formula	space group	method	mean electron mass [m_e]
Cs2POF5	No. 107	PBEsol	0.54
LiTlBr2	No. 63	WC	0.50